PBEsol gives the (001) surface of Nb2Mo3Si10 in Fmmm (11.4 Å film) a density of states N(E) averaged over approximately EF ± 0.2 eV of 0.411 states/eV per atom.
HSE06 gives the (1 0 0) facet of Y4ZnGa3 in Imm2, No. 44 (7.9 Å film) a density of states N(E) averaged over approximately EF ± 0.2 eV of 0.494 states/eV per atom.
rMS-RPBEl gives a (100)-oriented film of SrRhZn (about 9 Å thick (on the ordered crystal's own axes), with Cu for the outermost Rh) (remark: doubtful) a density of states N(E) averaged over approximately EF ± 0.2 eV of 0.620 states/eV per atom.
r²SCAN gives ordered ZrSb0.5P0.5 in P6_3/mmc, No. 194 a density of states N(E) averaged over approximately EF ± 0.2 eV of 0.248 states/eV per atom.
HISS gives the (1 0 0) facet of BaMg2AgZn in I4mm, No. 107 (9.1 Å film) a density of states N(E) averaged over approximately EF ± 0.2 eV of 0.512 states/eV per atom.
r²SCAN predicts that a (110)-oriented film of HfTi2Se (about 10 Å thick (on the ordered crystal's own axes)) has a density of states N(E) averaged over approximately EF ± 0.2 eV of 0.653 states/eV per atom.
PBEsol gives the (1 0 0) facet of VCo4Ga3 in I4/mmm, No. 139 (8.0 Å film) a density of states N(E) averaged over approximately EF ± 0.2 eV of 0.668 states/eV per atom and a largest atomic spin magnetic moment of 0.000 Bohr magnetons.
v2-sregTM gives Ta2Mo5 in R-3m a density of states N(E) averaged over approximately EF ± 0.2 eV of 0.449 states/eV per atom.
PBEsol predicts that the (1 0 0) facet of MnAu3 in I4/mmm, No. 139 (4.0 Å film) has a density of states N(E) averaged over approximately EF ± 0.2 eV of 0.410 states/eV per atom, a spin polarization near EF of -21.35 % and a largest atomic spin magnetic moment of 4.229 Bohr magnetons.
HSE06 gives the (10-10) surface of Y6RuGa2 in P-62m (6.7 Å film) a density of states N(E) averaged over approximately EF ± 0.2 eV of 0.862 states/eV per atom.
PBEsol gives the (0 0 1) facet of TiMo6 in Fmmm, No. 69 (15.4 Å film) a density of states N(E) averaged over approximately EF ± 0.2 eV of 0.807 states/eV per atom.
PBEsol gives the (1 0 0) facet of CrRh in Cmmm, No. 65 (8.6 Å film) a density of states N(E) averaged over approximately EF ± 0.2 eV of 1.420 states/eV per atom.
HISS predicts that a (110)-oriented film of Zr3NbPd2 (about 10 Å thick ({110} on the underlying cubic axes), with Cu for the outermost Pd) has a density of states N(E) averaged over approximately EF ± 0.2 eV of 0.994 states/eV per atom.
HISS predicts that Mg4GaSn5 in P4/mmm, No. 123 has a density of states N(E) averaged over approximately EF ± 0.2 eV of 0.367 states/eV per atom.
r²SCAN predicts that the (1 0 0) facet of MgSc2Sn2 in P4/mbm, No. 127 (3.7 Å film) has a density of states N(E) averaged over approximately EF ± 0.2 eV of 1.208 states/eV per atom.
r2SCAN+SOC predicts that the (101) surface of TaV2W3 in P4/mmm (11.8 Å film) has a density of states N(E) averaged over approximately EF ± 0.2 eV of 0.797 states/eV per atom.
r2SCAN-L gives NiCuZnAl in P4mm, No. 99 a density of states N(E) averaged over approximately EF ± 0.2 eV of 0.341 states/eV per atom and a mean magnitude of the group velocity on the Fermi surface of 7.996 10⁵ m/s.
HSE06 gives a (110)-oriented film of HfZr2Ag (about 9 Å thick, with Ti for the outermost Zr) a density of states N(E) averaged over approximately EF ± 0.2 eV of 0.595 states/eV per atom, a spin polarization near EF of 34.61 % and a largest atomic spin magnetic moment of 1.480 Bohr magnetons.
r²SCAN predicts that the (1 1 0) facet of AuSnBi in F-43m, No. 216 (4.8 Å film) has a density of states N(E) averaged over approximately EF ± 0.2 eV of 0.434 states/eV per atom.
r²SCAN gives the (10-10) facet of Ti6SnSb2 in P-62m, No. 189 (12.4 Å film) a density of states N(E) averaged over approximately EF ± 0.2 eV of 1.079 states/eV per atom.
PBEsol gives Ir2Rh3 in P2_1/m, No. 11 a density of states N(E) averaged over approximately EF ± 0.2 eV of 1.113 states/eV per atom, a Hill shear modulus of 202.5 GPa, a modulus of elasticity (Hill average) of 505.0 GPa, a Poisson's ratio from the Hill-averaged bulk and shear moduli of 0.247, a longitudinal sound velocity vl (polycrystalline) of 5.991 km/s and a polycrystalline transverse sound velocity of 3.472 km/s.
r²SCAN predicts that Ir2MnTe6 in C2/m, No. 12 has a density of states N(E) averaged over approximately EF ± 0.2 eV of 0.372 states/eV per atom, a spin polarization near EF of 9.48 % and a largest atomic spin magnetic moment of 3.795 Bohr magnetons.
BEEF-vdW gives a (0001)-oriented film of TaNi3 (about 13 Å thick, with Cu for the outermost Ni) a density of states N(E) averaged over approximately EF ± 0.2 eV of 1.022 states/eV per atom.
rMS-RPBEl gives palladium(II) selenide (PdSe) in R3m, No. 160 a density of states N(E) averaged over approximately EF ± 0.2 eV of 0.459 states/eV per atom.
HSEsol gives the (10-10) facet of Nb2Co3Al in P6_3/mmc, No. 194 (12.6 Å film) a density of states N(E) averaged over approximately EF ± 0.2 eV of 0.688 states/eV per atom.
LDA predicts that the (110) surface of Y5GaAl4 in P4/mmm (7.5 Å film) has a density of states N(E) averaged over approximately EF ± 0.2 eV of 1.102 states/eV per atom.
PBEsol gives a (10-10)-oriented film of Co2Ni2Cu (about 8 Å thick (on the ordered crystal's own axes)) a density of states N(E) averaged over approximately EF ± 0.2 eV of 1.097 states/eV per atom, a spin polarization near EF of -67.63 % and a largest atomic spin magnetic moment of 1.925 Bohr magnetons.
mBEEF predicts that a (11-20)-oriented film of PdSnSe2 (about 8 Å thick (on the ordered crystal's own axes), with Pb for the outermost Sn) has a density of states N(E) averaged over approximately EF ± 0.2 eV of 0.610 states/eV per atom.
PBEsol predicts that BaAu2Sn in R-3m, No. 166 has a density of states N(E) averaged over approximately EF ± 0.2 eV of 0.450 states/eV per atom, a mean magnitude of the group velocity on the Fermi surface of 6.584 10⁵ m/s, a Hill shear modulus of 18.71 GPa, a modulus of elasticity (Hill average) of 50.07 GPa, a C11 of 86.70 GPa and a C12 of 44.93 GPa.
r2SCAN+SOC gives HfTaNb in I4mm, No. 107 a density of states N(E) averaged over approximately EF ± 0.2 eV of 1.278 states/eV per atom and a mean magnitude of the group velocity on the Fermi surface of 3.789 10⁵ m/s.
HSE12s gives the (11-20) surface of Hf3N in R-3c (11.0 Å film) a density of states N(E) averaged over approximately EF ± 0.2 eV of 0.594 states/eV per atom.
optB88-vdW predicts that a (100) film of Sc5SbSe5 (about 12 Å thick (on the ordered crystal's own axes), with Al for the outermost Sc) has a density of states N(E) averaged over approximately EF ± 0.2 eV of 0.237 states/eV per atom.